{"formula": "tetragonal AlHf2Mn", "sg": "P4/mmm, #123", "xc": "r2SCAN meta-GGA", "elastic constant C11 [GPa]": 251, "elastic constant C12 [GPa]": 84.5, "elastic constant C13 [GPa]": 110, "elastic constant C33 [GPa]": 194, "elastic constant C44 [GPa]": 85.5, "elastic constant C66 [GPa]": 93.0}
{"formula": "SrMo2(PO4)3", "sg": "P-1", "xc": "r2SCAN+U", "elastic constant C24 [GPa]": -10.5, "elastic constant C25 [GPa]": 1.0, "elastic constant C26 [GPa]": -1.2, "elastic constant C34 [GPa]": 1.9, "elastic constant C35 [GPa]": -1.0, "elastic constant C36 [GPa]": -1.5}